First-principles data

With DFT-r2SCAN, we obtain for RaAs2O6 (space group P-31m, trigonal) (+0.8% uniaxial strain along [1-100]) a calculated direct gap Eg,dir of 4.222 eV.

With HSE12, we obtain for α-PbO2 (space group Pbcn) (-2.4% uniaxial strain along [100], other dimensions held) a calculated direct gap Eg,dir of 0.627 eV.

Calculations on AuTePSe (space group R3m, rhombohedral) with DFT-r2SCAN (remark: doubtful: the gap is so narrow that the bands may be crossed or inverted) yield a calculated direct gap Eg,dir of 0.207 eV.

With PBEsol0, we obtain for NaSeO2F (space group P21/m, monoclinic) a calculated direct gap Eg,dir of 6.353 eV.